Task: estimate the DFT-HSE06 result for Cu_Pd in tetragonal CaPdAl6 [P4/mmm, #123] (site fraction 1/4).
Answer: electronic density of states near the Fermi level (within about 0.4 eV) 0.237 states/eV per atom

Q: What does r²SCAN+SOC give for V_C^0 (next to 6 Ti) in rhombohedral Ti7TaC4 [R3m, #160] (24-atom supercell)?
A: The electronic density of states near the Fermi level (within about 0.4 eV) is 0.685 states/eV per atom.

Task: estimate the OFR2 result for C substituting for N (next to 5 Sc and 1 Ti) in Sc3TiN4 [Cmmm] (1 in 16).
Answer: electronic density of states near the Fermi level (within about 0.4 eV) 0.164 states/eV per atom

Q: What does r²SCAN+SOC give for hexagonal BaPtCu [P-6m2, #187]?
A: The electronic density of states near the Fermi level (within about 0.4 eV) is 0.428 states/eV per atom.

Task: estimate the DFT (LDA) result for V_Ni^0 in hexagonal ScNi2Si [P63/mmc, #194] (32-atom supercell).
Answer: electronic density of states near the Fermi level (within about 0.4 eV) 0.560 states/eV per atom

Task: estimate the DFT-PBEsol result for cubic Sc2RuCo [Fm-3m, #225].
Answer: electronic density of states near the Fermi level (within about 0.4 eV) 0.808 states/eV per atom

Task: estimate the DFT-r2SCAN result for V_Ni^0 in tetragonal Co3NiAl4 [P4/mmm, #123] (32-atom supercell) (remark: doubtful).
Answer: electronic density of states near the Fermi level (within about 0.4 eV) 0.337 states/eV per atom, spin polarization P close to the Fermi level 13.06 %, total spin moment per cell 1.839 μ_B and highest spin moment of any atom 0.769 μ_B

Q: What does DFT-HSE06 give for Mo_Al^0 (site 3 of 5) in triclinic MoRuCoAl9 [P1, #1] (36-atom supercell)?
A: The electronic density of states near the Fermi level (within about 0.4 eV) is 0.212 states/eV per atom, the spin polarization P close to the Fermi level is -5.87 %, the total spin moment per cell is 4.624 μ_B and the highest spin moment of any atom is 1.680 μ_B.

Task: estimate the DFT-PBEsol result for monoclinic MgLaNi2As2 [C2/m, #12].
Answer: electronic density of states near the Fermi level (within about 0.4 eV) 0.469 states/eV per atom

Q: What does DFT-PBEsol give for O_i^0 in tetragonal ZrPd6Zn [P4/mmm, #123] (32-atom supercell)?
A: The electronic density of states near the Fermi level (within about 0.4 eV) is 0.583 states/eV per atom.

Q: What does DFT-r2SCAN give for Ni_Co in tetragonal Ti2MoCo [P4/mmm, #123] (site fraction 1/8)?
A: The electronic density of states near the Fermi level (within about 0.4 eV) is 0.801 states/eV per atom, the spin polarization P close to the Fermi level is 2.71 %, the total spin moment per cell is 3.017 μ_B and the highest spin moment of any atom is 1.089 μ_B.

Task: estimate the OFR2 result for Sc6O4N [C2].
Answer: electronic density of states near the Fermi level (within about 0.4 eV) 0.396 states/eV per atom and mixing enthalpy with respect to C2/m Sc6N5 and C2/m Sc6O5 -42.17 meV atom⁻¹

Task: estimate the DFT-r2SCAN result for Zn substituting for Au in Ba2CaAu [P4/mmm] (1 in 8).
Answer: electronic density of states near the Fermi level (within about 0.4 eV) 0.982 states/eV per atom

Q: What does r²SCAN+SOC give for Ru substituting for Rh (site 2 of 3) in Sr2MgRh4As3 [C222] (1 in 12)?
A: The electronic density of states near the Fermi level (within about 0.4 eV) is 0.509 states/eV per atom.

Task: estimate the DFT-HSE06 result for P_Te (3-fold site) in rhombohedral Sn2Te3 [R-3m, #166] (site fraction 1/21) (remark: doubtful).
Answer: electronic density of states near the Fermi level (within about 0.4 eV) 0.348 states/eV per atom

Q: What does DFT-PBEsol give for Al [I4/mmm]?
A: The electronic density of states near the Fermi level (within about 0.4 eV) is 0.392 states/eV per atom.

Task: estimate the BEEF-vdW result for trigonal Mg7In2Ga [P3m1, #156].
Answer: electronic density of states near the Fermi level (within about 0.4 eV) 0.368 states/eV per atom

Q: What does DFT-r2SCAN give for monoclinic Sc4GeBiTe2 [P2/m, #10]?
A: The electronic density of states near the Fermi level (within about 0.4 eV) is 0.374 states/eV per atom, the polycrystalline shear modulus in the Voigt-Reuss-Hill approximation is 42.53 GPa, the isotropic Young's modulus in the Voigt–Reuss–Hill (VRH) scheme is 105.5 GPa, the polycrystalline Poisson's ratio ν (Hill average) is 0.241, the longitudinal wave velocity of the polycrystalline aggregate is 4.568 km/s and the speed of sound (shear waves, polycrystal) is 2.669 km/s.

Q: What does DFT-PBEsol give for V_C^0 in trigonal TiMoCN [P3, #143] (36-atom supercell)?
A: The electronic density of states near the Fermi level (within about 0.4 eV) is 0.407 states/eV per atom.

Q: What does DFT-PBEsol give for V_Ge^0 (next to 5 Ge, 2 Nb and 3 Ti) in orthorhombic TiNb2Ge6 [C222, #21] (36-atom supercell)?
A: The electronic density of states near the Fermi level (within about 0.4 eV) is 0.396 states/eV per atom.

Task: estimate the DFT-r2SCAN result for monoclinic MoVPt2Se8 [P2, #3] (remark: doubtful).
Answer: electronic density of states near the Fermi level (within about 0.4 eV) 0.304 states/eV per atom, spin polarization P close to the Fermi level -27.27 % and highest spin moment of any atom 1.535 μ_B

Task: estimate the DFT-r2SCAN result for Co_Ni (site 2 of 2) in rhombohedral TiNi3Si8 [R-3m, #166] (site fraction 1/12).
Answer: electronic density of states near the Fermi level (within about 0.4 eV) 0.325 states/eV per atom

Task: estimate the DFT-r2SCAN result for a neutral Ti vacancy (site 2 of 2) in ZrTi3N2 [Amm2] (24-atom cell).
Answer: electronic density of states near the Fermi level (within about 0.4 eV) 0.564 states/eV per atom

Task: estimate the DFT-PBEsol result for Hf_V^0 in monoclinic HfVO4 [P2/c, #13] (24-atom supercell).
Answer: electronic density of states near the Fermi level (within about 0.4 eV) 0.256 states/eV per atom, spin polarization P close to the Fermi level 97.30 %, total spin moment per cell 3 μ_B and highest spin moment of any atom 0.793 μ_B

Task: estimate the BEEF-vdW result for orthorhombic CuFe2S3 [Pnma, #62].
Answer: electronic density of states near the Fermi level (within about 0.4 eV) 0.707 states/eV per atom

Q: What does HSE03 give for hexagonal Rh3Co7 [P-6m2, #187] (remark: doubtful: the cell isn't fully relaxed)?
A: The electronic density of states near the Fermi level (within about 0.4 eV) is 0.409 states/eV per atom, the spin polarization P close to the Fermi level is -22.36 % and the highest spin moment of any atom is 2.300 μ_B.

Task: estimate the DFT-HSE06 result for rhombohedral Zr12V11BiC4 [R3m, #160].
Answer: electronic density of states near the Fermi level (within about 0.4 eV) 0.816 states/eV per atom

Q: What does WC give for orthorhombic Zr3Ti3Au2 [Pmm2, #25]?
A: The electronic density of states near the Fermi level (within about 0.4 eV) is 1.121 states/eV per atom.

Task: estimate the DFT-PBEsol result for tetragonal Rh2NiZn3 [P4/mmm, #123].
Answer: electronic density of states near the Fermi level (within about 0.4 eV) 0.652 states/eV per atom

Q: What does DFT-HSE06 give for V_Al^0 (next to 4 As) in monoclinic Al4NAs3 [C2, #5] (48-atom supercell)?
A: The electronic density of states near the Fermi level (within about 0.4 eV) is 0.107 states/eV per atom.

Q: What does MS1 give for Sn_In (site 1 of 4) in monoclinic In4GaAlSb6 [C2, #5] (25% Sn-doped)?
A: The electronic density of states near the Fermi level (within about 0.4 eV) is 0.411 states/eV per atom.

Q: What does DFT-PBEsol give for Pt substituting for Cu in YCu2Zn3 [P6/mmm] (1 in 12)?
A: The electronic density of states near the Fermi level (within about 0.4 eV) is 0.464 states/eV per atom.